rev-vdW-DF2 run on surface step CpIr(cod)* → Ir(cyclo[CCHCHCHCH])(cod)* + H* on the Ir(211) surface, cod: 1,5-cyclooctadiene (remark: this method missed its lab check; an adsorbate's ring lies on the surface, and has nearly left its metal; the barrier may be far too high, as the path may not begin at the reactant's lowest pose; DFT didn't follow the whole path) finished: intrinsic activation energy of the surface step, from the adsorbed reactant = 1.17 eV
rev-vdW-DF2 run on AlHI(ads) → AlH(ads) + I(ads) on Al-terminated NiAl(100) finished: Al–I distance in the transition state, breaking bond = 3.24 Å, absolute value of the transition-state imaginary frequency, frozen slab = 30 cm^-1, q_ads(TS), net Bader charge = -1.03 e, zero-point vibrational energy correction to the forward reaction barrier = -0.01 eV
HSE06-D3//r2SCAN+rVV10 run on MeOH adsorbed on α-quartz SiO2(10-10) with 7.6 vicinal silanols per nm², coverage 0.76 per nm², intact (remark: the same calculation in r2SCAN+rVV10 missed its lab check) finished: Ead (negative values indicate attraction to the surface) = -0.73 eV
DD-r2SCAN run on 3C-SiC (F-43m), Cr on Si's site, net spin 1 μB at charge +1 and 2 μB at charge 0 (remark: such barriers missed their lab check, and real ones can be far lower) finished: classical h⁺ capture barrier (CCD curve crossing, q_initial = 0) = 0.01 eV, Marcus-theory energy barrier to hole capture, initial charge 0 = 0.01 eV
DD-r2SCAN run on Si, Pt on a lattice site next to N on a lattice site (Pt_{Si}–N_{Si}), net magnetization 0 μB (q = +1), 1 μB (q = 0) (remark: one charge is never the lowest (negative U); such barriers missed their lab check, and real ones can be far lower) finished: Marcus barrier for conduction-band electron capture by the +1 charge state = 0.58 eV, Marcus-theory energy barrier to hole capture, initial charge 0 = 0.33 eV
HISS + one-dimensional multiphonon theory with HSE06 coupling run on InGaZnO4 (P2/m), Si substituting for Ga next to Li substituting for Zn (Si_{Ga}–Li_{Zn}), no cation disorder, net spin moment per supercell 1 μB in charge state +1 and 0 μB in charge state 0 (remark: other routes probably dominate; such values missed their lab check badly, and real capture can be far faster) finished: electron capture cross section by direct multiphonon emission at 300 K for the defect in charge state +1 = 1.4e-21 cm²
HISS + transition-state theory with r2SCAN prefactors run on chlorine interstitial (Cl_i) in a-In-Ga-Zn-O with In:Ga:Zn = 3:2:1, site mean (remark: a learned potential made the glass; not checked against measurements; a lower hop is often missed; one hop doesn't show how mobile it is) finished: log10 of the lowest-barrier Cl jump rate, s⁻¹, charge state -1, T = 100 °C = -6.3, log10 of the lowest-barrier Cl jump rate, s⁻¹, charge state -1, T = 250 °C = -0.9, log10 of the lowest-barrier Cl jump rate, s⁻¹, charge state -1, T = 400 °C = 2.1
harmonic transition-state theory on rev-vdW-DF2 run on reaction RhCl3* + B* → RhCl2* + BCl* on Rh(111) precovered with 23.8 B per nm², surface cell area 1.01 nm² (remark: this method missed its lab check on clean surfaces' barriers; the surface itself rearranges; the layer rearranges into a lower form than its reference; an adsorbed state may be short-lived; it may split as it lands; the layer has a lower arrangement that the search missed; the barrier may be too high, as the path starts above the reactants' lowest state; may be too fast, as any rise to the separated fragments isn't counted) finished: log10 of the forward reaction rate per site in s⁻¹ at unit coverages and 200 °C = -2.1, log10 of the forward reaction rate per site in s⁻¹ at unit coverages and 300 °C = 0.4, log10 of the forward reaction rate per site in s⁻¹ at unit coverages and 400 °C = 2.2
PBEsol on HSE06 geometries run on monoclinic HfO2 (P21/c), Nb on Hf's site next to Zr on Hf's site, charge -1, spin 1, about C1 symmetry, nucleus: Hf with 7 O at 2.04 to 2.26 Å, 3.41 Å from the atom with the most spin finished: spin density integrated over the atom's Voronoi cell = 0.018 electrons
r2SCAN run on V_Si defect in the near-interface region of SiO2-on-Si0.75Ge0.25(001) with Si0.75Ge0.25 pseudomorphically strained to Si, depth in Si0.75Ge0.25 = 5.0 Å relative to interface 1, first-shell neighbours 1×Ge, 3×Si (remark: one site in one model; one charge is only metastable; a nearby site is lower; a lower state of another sort isn't counted; not converged with the cell's size; the same calculation in HSE06 missed its lab check) finished: energy of the +1/0 transition level relative to the valence-band edge of Si0.75Ge0.25 = -0.13 eV
RPBE on PBEsol geometries run on Ru (P63/mmc), Pd on Ru's site at the basal ⟨a⟩ edge dislocation, Burgers vector 1/3⟨11-20⟩, line along ⟨1-100⟩, glide plane (0001), one defect per 9.3 Å of line (remark: the same calculation in r2SCAN missed its lab check in other metals) finished: Eb to the dislocation, positive if attractive = 0.83 eV
G0W0 from r2SCAN + r2SCAN relaxation energies run on zinc blende GeSi (F-43m), Nb substituting for Si (Nb_{Si}) (remark: less sure for a partly filled d or f shell; not converged with the cell's size; not checked against measurements) finished: (+/0) level relative to the valence band maximum = 0.27 eV
PBEsol ΔSCF on r2SCAN geometries run on zinc-blende ZnS (F-43m), Ag on Zn's site next to interstitial H, charge 0, atom: S with 1 H at 1.37 Å and 3 Zn at 2.39 Å, 1.4 Å from the defect (remark: such values missed their lab check, which had only other elements) finished: S 2p core-level shift relative to the perfect crystal = 0.85 eV
r2SCAN run on amorphous In-Ga-Zn-O (In:Ga:Zn = 5:1:6), O atom (bonded to 1 In and 2 Zn; 3.95 Å from the defect) at an O vacancy holding two H (charge 0; as one H on metal and a hydroxyl; the missing O was bonded to 2 In and 1 Ga; nearest metals Ga at 1.9 Å, In at 2.3 Å, In at 2.5 Å, Zn at 3.2 Å and Zn at 3.8 Å) (remark: such values missed their lab check; a learned potential made the glass; it may ionize in a larger cell; the sign means little, as η is near 1) finished: C_Q (e²qQ/h) of ¹⁷O = -3.91 MHz, EFG asymmetry parameter η = 0.92
rev-vdW-DF2 run on Al(CH3CH(CH2)CH3)2(ad) + RuCl4(ad) → Al(CH3CH(CH2)CH3)2Cl(ad) + RuCl3(ad) on RuAl(110) (Al/Ru-terminated) (remark: this method puts whole depositions too far uphill) finished: reaction energy at infinite separation of the adsorbed species = 0.15 eV
PBEsol on HSE06 geometries run on monoclinic ZrO2 (P21/c), Tc on Zr's site, charge -1, spin 1, about C1 symmetry, nucleus: Zr with 7 O at 2.06 to 2.28 Å, 3.34 Å from the atom with the most spin (remark: hardly checked against measurements for such a metal; the isotropic part is numerically unsure by about 3 MHz; the isotropic part lacks core polarization) finished: ⁹¹Zr Fermi contact term A_iso = -5.54 MHz
LC-ωPBE-D3(BJ)/SMD//B3LYP-D4 run on HF2⁻-induced Si–Si cleavage of SiF3-SiH2OH in water (cluster model for Si), with 3 extra explicit water molecules and 1 M etchant, via an associative route (remark: this method missed its lab check) finished: Gibbs free energy of association of the separated reactants into the reactant complex at 25 °C = 10.7 kJ/mol, G(TS1) − G(separated reactants) for Si–F formation at 25 °C = 13.1 kJ/mol, Gibbs free energy of the first intermediate (adduct) relative to the separated reactants at 25 °C = -22.1 kJ/mol, ΔG(separated reactants → TS2) for Si–F bond formation with transfer of H at 25 °C = 3.3 kJ/mol, ΔG of the second intermediate vs. separated reactants (adduct, 25 °C) = -5.1 kJ/mol, Gibbs energy of the third transition state relative to the separated reactants, Si-Si breaks, 25 °C = 55.5 kJ/mol
a mean-field microkinetic model on RPBE//rev-vdW-DF2 (worse than guessing on published processes) run on thermally activated (plasma-free) ALD of Mo5Si3 on Mo5Si3(110) with Si termination, half-cycles in the order MoBr4, SiH3N(CH3)2, doses: 10 Pa for 2 s then 100 Pa for 10 s, with 5 s purges (remark: this model missed its lab check; growth from the precursor alone may be false; some by-products' volatility is assumed; no growth of Mo5Si3; that may be false, as this functional puts deposition too far uphill) finished: net Mo loading per cycle at T = 100 °C = 0.00 atoms/nm², net Si loading per cycle at T = 100 °C = 0.00 atoms/nm²
optB88-vdW//rev-vdW-DF2 run on CH3NC(CH3)(O)O* → CH3NC(CH3)O* + O* on Cu(111) (remark: the same calculation in rev-vdW-DF2 missed its lab check) finished: intrinsic activation energy of the surface step, from the adsorbed reactant = 0.15 eV
PBE0-D3(BJ)//ωB97X-D3(BJ) run on the gas-phase dissociative electron attachment e⁻ + AsMe2(tBu) → AsMe2⁻ + tBu (remark: not checked against measurements) finished: thermochemical reaction threshold ΔE(0 K) = 1.73 eV
r2SCAN+rVV10 run on single F adatom on the Nb(110) surface finished: nearest-neighbour distance to Nb at the preferred adsorption site = 2.22 Å, Δz from the clean surface's topmost atom, at the most stable binding site = 1.40 Å, Bader charge at the lowest-energy site = -0.80 e, absolute Hirshfeld spin moment of the adatom at its most stable site = 0.00 Bohr magnetons
PBEsol on HSE06 geometries run on AlN, C substituting for N next to B substituting for Al (C_{N}–B_{Al}), charge +2, spin 1/2, about Cs symmetry, nucleus: N with 1 B at 1.51 Å and 3 Al at 1.92 to 2.00 Å, 2.57 Å from the atom with the most spin, mean of 2 alike finished: ¹⁴N isotropic hyperfine coupling constant = 4.83 MHz, ¹⁴N dipolar HFCC A_dip (A∥ = A_iso + 2A_dip) = 1.52 MHz, spin density integrated over the atom's Voronoi cell = 0.027 electrons
CCSD(T)//ωB97X-D3(BJ) run on gas-phase dissociation SnH(NMe2)2 → SnH(NMe2) + NMe2 (remark: not checked against measurements) finished: bond dissociation energy at 0 K = 1.01 eV
transition-state theory on r2SCAN+rVV10 run on hydrogen-terminated germanium (111) with one Ge-H bond per top-layer atom, etch step (*Ge)3GeCl + Cl2(g) → (*Ge)2GeCl2 + *GeCl (Cl2 breaking the Ge-Ge back bond), 1.25 nm² surface cell (remark: this method missed its lab check on barriers; a lower path may exist) finished: log₁₀[r(1 Torr, 25 °C)/s⁻¹] for reaction from the gas phase (r per free site) = -6.7, log₁₀[r(1 Torr, 250 °C)/s⁻¹] for reaction from the gas phase (r per free site) = -2.7, log₁₀[r(1 Torr, 600 °C)/s⁻¹] for reaction from the gas phase (r per free site) = -0.4, log10 of the rate constant in s⁻¹ for reaction from the adsorbed state at 25 °C = -0.7, log10 of the rate constant in s⁻¹ for reaction from the adsorbed state at 250 °C = 4.9, log10 of the rate constant in s⁻¹ for reaction from the adsorbed state at 600 °C = 7.8
HSE06 on r2SCAN geometries run on amorphous In-Ga-Zn-O (In:Ga:Zn = 2:1:2), In atom (bonded to 4 O; 3.74 Å from the defect) at an O vacancy with one H 2.2 Å away (charge -1; as H on metal; the missing O was bonded to 1 In and 3 Zn; the metals nearest to the vacant site are Zn at 1.5 Å, In at 1.9 Å, Zn at 2.4 Å, Zn at 2.5 Å and Zn at 3.7 Å) (remark: such values missed their lab check, which had only other elements; a learned potential made the glass; metals trap two of the electrons, and in HSE06 such forms are almost never as stable as charge +1) finished: ¹¹⁵In NQCC (C_Q) = 282 MHz
PBEsol on HSE06 geometries run on beta-Ga2O3, Ca substituting for Ga next to C substituting for O (Ca_{Ga}–C_{O}), charge 0, spin 1/2, on the O site with 3 Ga at a mean 1.91 Å and the Ga site with 6 O at a mean 2.00 Å, about C1 symmetry, nucleus: O with 1 C at 1.42 Å and 2 Ga at 1.91 to 2.18 Å, 1.42 Å from the atom with the most spin finished: ¹⁷O Fermi contact term = -7.88 MHz, ¹⁷O dipolar hyperfine coupling T (A∥ = a_iso + 2T) = -24.6 MHz, ¹⁷O NQCC = -6.87 MHz, spin density integrated over the atom's Voronoi cell = 0.144 electrons
ωB97X-D3(BJ) run on gas-phase abstraction TaH3Cp2 + CH3 → TaH2Cp2 + CH4 finished: ΔS‡(298 K, 1 bar) relative to separated reactants on the doublet surface = -126.1 J/(mol K), ZPE contribution to ΔH‡ relative to the separated reactants on the doublet surface = 3.5 kJ/mol
rev-vdW-DF2 run on clean anatase TiO2(101) surface, ordered monolayer of the alcohol C10H5F17O (R-OH → RO* + H*, R = 1H,1H,2H,2H-perfluorodecyl, H* on a surface anion), 2.58 molecules/nm², 1 per cell (remark: this kind of calculation missed its lab check; such changes were mostly too negative; protons moved, so the layer isn't quite the equation's product) finished: surface-dipole contribution to the work function change on coating (vacuum-level step, no band bending) = -0.93 eV
PBEsol + non-self-consistent spin-orbit coupling on rescaled r2SCAN geometries run on Os2Al3 (I4/mmm), self-supporting film (orientation (001), thickness 2.12 nm), 15 atomic layers thick, terminated on each side by Al 1.26 Å above the next Os plane before relaxation, current in the [010] direction at 300 K (remark: not checked against measurements) finished: ballistic electrical conductance per unit width with a rigid -0.2 eV shift of the Fermi level = 21.5 G₀/nm, ballistic electrical conductance per unit width with a rigid -0.1 eV shift of the Fermi level = 17.5 G₀/nm, ballistic electrical conductance per unit width with a rigid +0.1 eV shift of the Fermi level = 12.9 G₀/nm, ballistic electrical conductance per unit width with a rigid +0.2 eV shift of the Fermi level = 11.2 G₀/nm
PBEsol run on perovskite BaZrO3 with Ba partly replaced by 1 La and 1 K in 8 formula units, lowest-energy configuration found, zero stress, SG P-4m2, pseudocubic a ≤ b ≤ c, single-domain, 0 K, strain held fixed (remark: the same calculation in r2SCAN+rVV10 missed its lab check; a very soft mode makes the permittivity uncertain along one axis) finished: Tr(ε_static)/3 = 53.5, zero-frequency relative permittivity along a = 53.8, total (electronic + ionic) dielectric constant along b = 53.8, static dielectric constant along c = 53.0
one-shot HSE06 on r2SCAN+rVV10 orbitals and geometries run on a free-standing (0001) film of 4 cation layers cut from hexagonal (P-3m1) La2O3, indexed on a 3.9 × 3.9 × 6.1 Å cell, 2×2 cell, with 1 H2O taken up on each face per 53 Å² cell (remark: not checked against measurements; it may have no barrier to the lower form; sensitive to the arrangement of H; only metastable; the k-mesh can miss a band edge) finished: electron affinity from the bulk CBM, averaged over both surfaces = 0.29 eV
LDA run on non-polar orthorhombic (Pbcn) HfO2 with Si on 3.12% of the cation sites and Sn on 3.12% of the cation sites, stress-free, one quasi-random Hf30SiSnO64 cell (remark: not checked against measurements) finished: theoretical band-gap energy (counting any defect levels) = 4.33 eV